Q: What does MGGAC give for CO2 (Pnma)?
A: The harmonic mean of the directional hole effective masses is 4.284 m₀.